Simulation summary

Formula & Space group & System & Method & Result & observed \\
\hline
BaNiRhP2 & No. 119 & - & PBEsol & density of states within about 0.2 eV of the Fermi level 0.840 states/eV per atom; shear modulus (Hill average) 27.94 GPa; Young's modulus (Hill average) 75.53 GPa; elastic constant C11 152.0 GPa; elastic constant C12 39.19 GPa; elastic constant C13 65.73 GPa & - \\
Hf5Cr & Cmmm & - & LDA & density of states within about 0.2 eV of the Fermi level 1.203 states/eV per atom & - \\
MoPt & No. 129 & - & rSCAN & density of states within about 0.2 eV of the Fermi level 0.592 states/eV per atom; mean Fermi velocity 5.636 10⁵ m/s & - \\
Ag2CuMg & No. 25 & - & HSE03 & density of states within about 0.2 eV of the Fermi level 0.237 states/eV per atom; mean Fermi velocity 11.91 10⁵ m/s & - \\
HfZrTi2P2 & No. 107 & - & rev-vdW-DF2 & density of states within about 0.2 eV of the Fermi level 0.503 states/eV per atom & - \\
RhPt5 & No. 65 & -3% equibiaxial strain in (010) & HSE06 & density of states within about 0.2 eV of the Fermi level 1.175 states/eV per atom; energy relative to the unstrained cell 29.68 meV/atom; mean in-plane stress, positive in tension -11.46 GPa & - \\
VFe & No. 221 & - & PBEsol & density of states within about 0.2 eV of the Fermi level 1.344 states/eV per atom; mean Fermi velocity 2.814 10⁵ m/s; spin polarisation near the Fermi level 60.15 %; largest spin moment on one atom 0.903 μB & ordered moment = 0.91 μB (for Fe, ordered alloy, average Fe moment) \\
VRuCo2 & No. 123 & - & HISS & density of states within about 0.2 eV of the Fermi level 0.529 states/eV per atom; mean Fermi velocity 5.160 10⁵ m/s; shear modulus (Hill average) 169.0 GPa; Young's modulus (Hill average) 429.1 GPa; elastic constant C11 444.5 GPa; elastic constant C12 289.1 GPa & - \\
α-Ti & No. 194 & +2.4% equibiaxial strain in (10-10) & TM & density of states within about 0.2 eV of the Fermi level 1.137 states/eV per atom; mean Fermi velocity 2.687 10⁵ m/s; energy relative to the unstrained cell 10.67 meV/atom; mean in-plane stress, positive in tension 4.614 GPa & - \\
Ba2RhCu2 & No. 166 & - & r2SCAN & density of states within about 0.2 eV of the Fermi level 0.728 states/eV per atom; Drude plasma energy (mean over directions) 2.996 eV; Drude plasma energy (in the basal plane) 2.944 eV; Drude plasma energy (along c) 3.098 eV; resistivity times mean free path, ρλ (mean over directions) 21.97 10⁻¹⁶ Ω m²; resistivity times mean free path, ρλ (in the basal plane) 23.89 10⁻¹⁶ Ω m² & - \\
BaAg4Sb2 & R-3m & - & r2SCAN & density of states within about 0.2 eV of the Fermi level 0.128 states/eV per atom; elastic constant C11 108.4 GPa; elastic constant C12 48.17 GPa; elastic constant C13 28.79 GPa; elastic constant C33 83.75 GPa; elastic constant C44 3.86 GPa & - \\
Mg2Ni4AsP3 & No. 38 & shear strain of +3.6% between the [100] and [001] directions & r2SCAN & density of states within about 0.2 eV of the Fermi level 0.423 states/eV per atom; energy relative to the unstrained cell 1.730 meV/atom; shear stress 1.155 GPa & - \\